Simulation summary

We ran r2SCAN on Cu<sub>3</sub>Ga (space group Imm2) and found that its electrons per atom (filled shells, Cu 3d) is 9.8, its band centre from the Fermi level (filled shells, Cu 3d) is -3.32 eV, its electrons per atom (filled shells, Ga 4s) is 1.2, its band centre from the Fermi level (filled shells, Ga 4s) is -7.34 eV, its electrons per atom (filled shells, Ga 4p) is 2.8 and its band centre from the Fermi level (filled shells, Ga 4p) is -4.30 eV.
When Ag(C<sub>2</sub>H<sub>6</sub>N<sub>2</sub>S)(CN) (space group P-1) is calculated with r²SCAN+rVV10, the electrons per atom (filled shells, Ag 4d) is 9.8, the band centre from the valence band top (filled shells, Ag 4d) is -3.05 eV, the electrons per atom (filled shells, C 2p) is 2.5, the band centre from the valence band top (filled shells, C 2p) is -5.45 eV, the electrons per atom (filled shells, N 2p) is 3.7 and the band centre from the valence band top (filled shells, N 2p) is -5.24 eV.
We ran r²SCAN+U on FePd<sub>3</sub>O<sub>6</sub> (space group Cmmm) and found that its electrons per atom (filled shells, Fe 3d) is 6.1, its band centre from the valence band top (filled shells, Fe 3d) is -3.39 eV, its electrons per atom (filled shells, Pd 4d) is 8.1, its band centre from the valence band top (filled shells, Pd 4d) is -3.83 eV, its electrons per atom (filled shells, O 2p) is 4.9 and its band centre from the valence band top (filled shells, O 2p) is -4.33 eV.
We ran r2SCAN on La<sub>7</sub>RhPt<sub>4</sub> (space group Cm) and found that its electrons per atom (filled shells, La 5d) is 2.0, its band centre from the Fermi level (filled shells, La 5d) is -2.34 eV, its electrons per atom (filled shells, La 4f) is 0.2, its band centre from the Fermi level (filled shells, La 4f) is -2.46 eV, its electrons per atom (filled shells, Rh 4d) is 8.3 and its band centre from the Fermi level (filled shells, Rh 4d) is -2.67 eV.
We ran r2SCAN on PtAuTeO<sub>6</sub> (space group C2/c) and found that its electrons per atom (filled shells, Pt 5d) is 7.6, its band centre from the valence band top (filled shells, Pt 5d) is -4.15 eV, its electrons per atom (filled shells, Au 5d) is 9.2, its band centre from the valence band top (filled shells, Au 5d) is -2.82 eV, its electrons per atom (filled shells, Te 5s) is 0.8 and its band centre from the valence band top (filled shells, Te 5s) is -10.53 eV.
We ran r²SCAN+rVV10 on BaCuBi<sub>2</sub> (space group P4/nmm) and found that its electrons per atom (filled shells, Bi 6p) is 3.9 and its band centre from the Fermi level (filled shells, Bi 6p) is -2.07 eV.
We ran r²SCAN+rVV10 on K<sub>2</sub>PaUTe<sub>4</sub> (space group P2/m) and found that its electrons per atom (filled shells, U 5f) is 3.1, its band centre from the Fermi level (filled shells, U 5f) is -0.87 eV, its electrons per atom (filled shells, Te 5s) is 1.7, its band centre from the Fermi level (filled shells, Te 5s) is -11.57 eV, its electrons per atom (filled shells, Te 5p) is 4.6 and its band centre from the Fermi level (filled shells, Te 5p) is -3.21 eV.
We ran r2SCAN on Ba2Cu2In (space group C2/c) and found that its electrons per atom (filled shells, In 5p) is 3.1 and its band centre from the Fermi level (filled shells, In 5p) is -1.45 eV.
We ran r2SCAN on Yb2ScNbO6 (space group Fm-3m) and found that its electrons per atom (filled shells, Nb 4d) is 2.6, its band centre from the valence band top (filled shells, Nb 4d) is -7.02 eV, its electrons per atom (filled shells, O 2p) is 4.9 and its band centre from the valence band top (filled shells, O 2p) is -5.37 eV.
When HfTi<sub>2</sub>Ir<sub>2</sub>In<sub>3</sub> (space group Amm2) is calculated with r2SCAN, the electrons per atom (filled shells, In 5s) is 1.1, the band centre from the Fermi level (filled shells, In 5s) is -6.46 eV, the electrons per atom (filled shells, In 5p) is 2.3 and the band centre from the Fermi level (filled shells, In 5p) is -3.51 eV.
We ran r2SCAN on YPd<sub>2</sub>GeSi (space group P4/nmm) and found that its electrons per atom (filled shells, Y 4d) is 2.0, its band centre from the Fermi level (filled shells, Y 4d) is -2.55 eV, its electrons per atom (filled shells, Pd 4d) is 9.2, its band centre from the Fermi level (filled shells, Pd 4d) is -4.04 eV, its electrons per atom (filled shells, Ge 4s) is 1.4 and its band centre from the Fermi level (filled shells, Ge 4s) is -8.89 eV.
We ran r2SCAN on RaZr(AsO<sub>4</sub>)<sub>2</sub> (space group C2/m) and found that its electrons per atom (filled shells, Zr 4d) is 1.7, its band centre from the valence band top (filled shells, Zr 4d) is -3.25 eV, its electrons per atom (filled shells, As 4s) is 0.5, its band centre from the valence band top (filled shells, As 4s) is -7.89 eV, its electrons per atom (filled shells, As 4p) is 1.2 and its band centre from the valence band top (filled shells, As 4p) is -4.27 eV.
When Mn<sub>3</sub>Al (space group Fm-3m) is calculated with r2SCAN, the electrons per atom (filled shells, Mn 3d) is 5.6, the band centre from the Fermi level (filled shells, Mn 3d) is -3.43 eV, the electrons per atom (filled shells, Al 3p) is 3.1 and the band centre from the Fermi level (filled shells, Al 3p) is -3.27 eV.
When TlMgRuF<sub>6</sub> (space group Cm) is calculated with r2SCAN, the electrons per atom (filled shells, Tl 6s) is 1.9, the band centre from the valence band top (filled shells, Tl 6s) is -4.44 eV, the electrons per atom (filled shells, Tl 6p) is 0.4, the band centre from the valence band top (filled shells, Tl 6p) is -5.15 eV, the electrons per atom (filled shells, Ru 4d) is 6.0 and the band centre from the valence band top (filled shells, Ru 4d) is -2.37 eV.
When V<sub>2</sub>CrPd<sub>6</sub> (space group Fmmm) is calculated with r2SCAN, the electrons per atom (filled shells, V 3d) is 3.7, the band centre from the Fermi level (filled shells, V 3d) is -1.72 eV, the electrons per atom (filled shells, Cr 3d) is 4.9, the band centre from the Fermi level (filled shells, Cr 3d) is -1.91 eV, the electrons per atom (filled shells, Pd 4d) is 9.3 and the band centre from the Fermi level (filled shells, Pd 4d) is -3.17 eV.
We ran r2SCAN on Rb<sub>2</sub>RhAgH<sub>6</sub> (space group P-3m1) and found that its electrons per atom (filled shells, H 1s) is 1.3 and its band centre from the valence band top (filled shells, H 1s) is -2.79 eV.
We ran r²SCAN+rVV10 on Cs3AcV2S8 (space group P-3m1) and found that its electrons per atom (filled shells, Cs 5p) is 6.0, its band centre from the valence band top (filled shells, Cs 5p) is -7.34 eV, its electrons per atom (filled shells, Ac 6d) is 1.9, its electrons per atom (filled shells, Ac 5f) is 0.6, its band centre from the valence band top (filled shells, Ac 5f) is -2.58 eV and its electrons per atom (filled shells, V 3d) is 3.7.
When AgGaMo2O8 (space group P-3m1) is calculated with r2SCAN, the electrons per atom (filled shells, Mo 4d) is 3.4, the band centre from the valence band top (filled shells, Mo 4d) is -4.42 eV, the electrons per atom (filled shells, O 2p) is 4.8 and the band centre from the valence band top (filled shells, O 2p) is -2.83 eV.
We ran r2SCAN on Rb<sub>2</sub>CaTa<sub>2</sub>O<sub>7</sub> (space group I4/mmm) and found that its electrons per atom (filled shells, Rb 4p) is 6.0, its band centre from the valence band top (filled shells, Rb 4p) is -9.39 eV, its electrons per atom (filled shells, Ta 5d) is 2.4, its band centre from the valence band top (filled shells, Ta 5d) is -3.74 eV, its electrons per atom (filled shells, O 2p) is 5.0 and its band centre from the valence band top (filled shells, O 2p) is -2.24 eV.
When ZnRuO<sub>4</sub> (space group P2/c) is calculated with r2SCAN, the electrons per atom (filled shells, Zn 3d) is 9.9, the band centre from the valence band top (filled shells, Zn 3d) is -5.33 eV, the electrons per atom (filled shells, Ru 4d) is 5.4, the band centre from the valence band top (filled shells, Ru 4d) is -4.93 eV, the electrons per atom (filled shells, O 2p) is 4.9 and the band centre from the valence band top (filled shells, O 2p) is -3.82 eV.
We ran r2SCAN on GdRuGe (space group Pnma) and found that its electrons per atom (filled shells, Ge 4s) is 1.3, its band centre from the Fermi level (filled shells, Ge 4s) is -9.05 eV, its electrons per atom (filled shells, Ge 4p) is 2.8 and its band centre from the Fermi level (filled shells, Ge 4p) is -3.13 eV.
We ran r2SCAN on Sc8RuSn2 (space group Immm) and found that its electrons per atom (filled shells, Sn 5p) is 3.5 and its band centre from the Fermi level (filled shells, Sn 5p) is -2.80 eV.
We ran r2SCAN on LaRh<sub>2</sub>GaGe (space group I4mm) and found that its electrons per atom (filled shells, Ge 4p) is 2.7 and its band centre from the Fermi level (filled shells, Ge 4p) is -3.42 eV.
When Pd<sub>8</sub>As<sub>2</sub>Se (space group C2/m) is calculated with r2SCAN, the electrons per atom (filled shells, Pd 4d) is 9.2, the band centre from the Fermi level (filled shells, Pd 4d) is -2.95 eV, the electrons per atom (filled shells, As 4s) is 1.6, the band centre from the Fermi level (filled shells, As 4s) is -12.36 eV, the electrons per atom (filled shells, As 4p) is 3.4 and the band centre from the Fermi level (filled shells, As 4p) is -5.22 eV.